{"compound": "PbFe2SnO6(010) slab", "space_group": "Pmn2_1", "system": "11.0 Å film", "method": "SevenNet-l3i5 (machine-learned potential)", "remark": "not the ground state", "surface energy [J/m2]": 0.47}
{"compound": "Ni4Cu5(101) slab", "space_group": "I4/mmm", "system": "9.5 Å film", "method": "r2SCAN", "surface energy [J/m2]": 2.20}
{"compound": "V2AuS4(100) slab", "space_group": "Imm2", "system": "7.8 Å film", "method": "HSE06", "calculated band gap [eV]": 0.00}
{"compound": "Ba3LaFe2O9", "space_group": "P-3m1", "system": "neutral Ba vacancy (12-fold site), 30-atom cell, from the pure elements", "method": "PBEsol", "defect formation energy [eV]": 7.91}
{"compound": "La4Zn3Ga", "space_group": "R-3m", "method": "PET-OMat-S (machine-learned potential)", "volume [Å³/atom]": 26.7}
{"compound": "VOBr2", "space_group": "Immm", "system": "sheet, 2 layers", "method": "LDA", "net moment [μB/atom]": 0.25}
{"compound": "Ti2InN", "space_group": "P6_3/mmc", "system": "Rh_In defect, 1 in 8", "method": "optPBE-vdW", "density of states within about 0.4 eV of the Fermi level [states/eV per atom]": 0.536}
{"compound": "Pt3TeS2Se3", "system": "sheet", "method": "WC", "remark": "doubtful", "ionization energy [eV]": 5.37}